First-principles data

| Crystal | System | Method | Remark | Potential energy gain after 71.9 fs [eV] | Potential energy gain after 95.3 fs [eV] | Potential energy gain after 136.8 fs [eV] |
|---|---|---|---|---|---|---|
| substrate-free graphene | one impact of a neutral 25 eV Ar atom, incident along the normal, aimed at a point 0.1 Å from the highest C atom, on a line that passes 0.10 Å from C at the top and 1.36 Å from C at the top, slab at 0 K, depths below the host's highest atom, negative above it | r²SCAN molecular dynamics | one trajectory, not a mean | 10.86 | 11.77 | 10.08 |